Calculated properties

non-crystalline Al2O3 with 7.2 surface OH groups per square nanometer, reaction [C5H5N]* + Mo(CO)6 → [C5H5N]Mo(CO)5* + CO at a full inhibitor layer of pyridine (bound by pyridine → pyridine*; 0.9 per nm²), 1.11 nm² supercell by r2SCAN+rVV10 (remark: not checked against measurements; from a constrained structure, not a true saddle; one patch of a glass that a learned potential made; the slab has a lower form) -> transition-state energy (relative to the separated reactants) 1.40 eV, activation barrier (from the adsorbed state) 2.29 eV
clean W(110), reaction Hf(NMe2)4 → Hf(NMe2)3* + NMe2* (Hf(NMe2)4 = tetrakis(dimethylamido)hafnium) at a full inhibitor layer of ethanol (bound by EtOH → C2H5O* + ½ H2; 6.7 per nm²), less one molecule per cell,, 1.48 nm² supercell by rev-vdW-DF2//r2SCAN+rVV10 (remark: not checked against measurements; from a constrained structure, not a true saddle; the reference layer relaxed to a lower form) -> transition-state energy (relative to the separated reactants) 2.53 eV, shift of the transition-state energy by the inhibitor (inhibited less uninhibited surface, each at its best site) 5.53 eV
SiOCH, modeled as methylated amorphous SiO2 with 2.8 Si-CH3 and 1.4 OH per nm², reaction O-[C3H9Si]* + Ru(EtCp)2 → O-Ru(EtCp)* + [C3H9Si]EtCp (Ru(EtCp)2 = bis(ethylcyclopentadienyl)ruthenium) at a full inhibitor layer of (diethylamino)trimethylsilane (bound by SiMe3(NEt2) + H* → SiC3H9* + C4H11N; 0.7 per nm²), 1.45 nm² supercell by rev-vdW-DF2//r2SCAN+rVV10 (remark: not checked against measurements; from a constrained structure, not a true saddle; one patch of a glass that a learned potential made; the slab may have a lower form) -> transition-state energy (relative to the separated reactants) 3.70 eV, activation barrier (from the adsorbed state) 4.42 eV
clean Ru(0001), reaction Hf(OtBu)4 → Hf(OtBu)3* + OtBu* (Hf(OtBu)4 = tetrakis(tert-butoxo)hafnium) at a full inhibitor layer of butanal (bound by butanal → C4H7O* + ½ H2; 3.8 per nm²), less one molecule per cell,, 1.57 nm² supercell by rev-vdW-DF2//r2SCAN+rVV10 (remark: not checked against measurements; an unconfirmed saddle; the inhibitors move aside, over an unknown barrier) -> transition-state energy (relative to the separated reactants) 1.58 eV, activation barrier (from the adsorbed state) 2.58 eV, shift of the transition-state energy by the inhibitor (inhibited less uninhibited surface, each at its best site) 3.24 eV
clean Cu(111), reaction RuO4 → RuO3* + O* at a full inhibitor layer of aniline (bound by aniline → C6H6N* + ½ H2; 5.4 per nm²), 1.48 nm² supercell by optB88-vdW//r2SCAN+rVV10 (remark: not checked against measurements; the top may be a constrained point on the way into the layer) -> transition-state energy (relative to the separated reactants) 3.21 eV, shift of the transition-state energy by the inhibitor (inhibited less uninhibited surface, each at its best site) 5.11 eV
non-crystalline HfO2 with 6.7 surface OH groups per square nanometer, reaction [C4H11O3P]* + Ru(tmm)(CO)3 → [C4H11O3P]Ru(tmm)(CO)2* + CO (Ru(tmm)(CO)3 = tricarbonyl(trimethylenemethane)ruthenium) at a full inhibitor layer of butylphosphonic acid (bound by BuPO3H2 + OH* → PC4H10O3* + H2O; 3.3 per nm²), 1.19 nm² supercell by optB88-vdW//r2SCAN+rVV10 (remark: not checked against measurements; one patch of a glass that a learned potential made) -> transition-state energy (relative to the separated reactants) 1.49 eV, activation barrier (from the adsorbed state) 2.26 eV, reaction energy (from the separated reactants to the adsorbed products) 1.11 eV, reaction energy (from the separated reactants to the separated products) 1.29 eV
NH2/NH-terminated amorphous Si3N4 (4.3 NH2/nm², 4.3 NH/nm²), reaction [C2H3O2]* + Mo(C6H6)2 → [C2H3O2]Mo(C6H6)* + C6H6 at a full inhibitor layer of acetic acid (bound by AcOH + NH2* → C2H3O2* + NH3; 4.3 per nm²), 1.16 nm² supercell by HSE06-D3(BJ)//r2SCAN+rVV10 (remark: not checked against measurements; a structure isn't fully relaxed; from a constrained structure, not a true saddle; its edge-sharing tetrahedra may be unusually reactive; one patch of a glass that a learned potential made; the slab has a lower form; the true top may be higher) -> transition-state energy (relative to the separated reactants) 0.09 eV
bare TiN(100), reaction [CHO2]* + MoO2Cl2 → Cl* + [CHO2]MoO2Cl* at a full inhibitor layer of HCOOH (bound by HCOOH → CHO2* + ½ H2; 5.6 per nm²), less one molecule per cell,, 1.78 nm² cell by r2SCAN+rVV10 (remark: not checked against measurements) -> transition-state energy (relative to the separated reactants) -1.26 eV, activation barrier (from the adsorbed state) 1.16 eV, reaction energy (from the separated reactants to the adsorbed products) -1.59 eV
glassy ZrO2, reaction Zr-O + NH3 → Zr-NH2 + H-O of one molecule with one Zr-O bond, on average for 2 bonds taken as representative by rev-vdW-DF2 on r2SCAN+rVV10 geometries (remark: barely checked against measurements; a learned potential made the glass; probably about 0.2 eV too low, to judge by coupled cluster on molecules; the search is unsure in glasses with a metal; the molecule may have easier ways to react; at some sites the attacked bond doesn't fully break; at some sites it includes a lasting rearrangement of the glass) -> transition-state energy (relative to the free gas and the empty glass) 2.80 eV